Computed values

MACE-MPA-0 (machine-learned potential) predicts that MgZnSe2 (space group R3m) has an E_form of -1.0 eV atom⁻¹. DFT-PBEsol gives RbLiPtF6 (space group P312) an E_form of -2.1 eV atom⁻¹. DFT-HSE06 predicts that MgZr2Al (space group P4/mmm) has an E_form of -0.2 eV atom⁻¹. DFT (LDA) gives BaSrMg4 (space group F-43m) an E_form of -0.1 eV atom⁻¹. DFT-r2SCAN gives Zr2N2S (space group I4/mmm) (remark: doubtful) an E_form of -1.8 eV atom⁻¹. PET-OMat-S (machine-learned potential) gives BaSrPdAl (space group R3m) an E_form of -0.5 eV atom⁻¹. MACE-MPA-0 (machine-learned potential) gives Pt4Cu (space group I4/mmm) an E_form of -0.1 eV atom⁻¹. DFT-HSE06 predicts that Ti2ZrS5Se (space group P3m1) (remark: doubtful: it includes the strain energy of another functional's geometry) has an E_form of -1.5 eV atom⁻¹.